Fe3Mn3Sb2P (P-6) | r²SCAN | density ρ: 7.647 g/cm3 | average nearest-neighbour interatomic distance: 2.387 Å | a-axis lattice constant: 6.594 Å | c: 3.499 Å | P–neighbour distance averaged over the 9 closest atoms: 2.387 Å | Sb–neighbour distance averaged over the 9 closest atoms: 2.682 Å
Tc2KRbO8 (I-4) | GGA-PBEsol | density ρ: 3.514 g/cm3 | average nearest-neighbour interatomic distance: 1.901 Å | a-axis lattice constant: 5.744 Å | c: 12.85 Å | K–neighbour distance averaged over the 8 closest atoms: 2.858 Å | Rb–neighbour distance averaged over the 8 closest atoms: 2.903 Å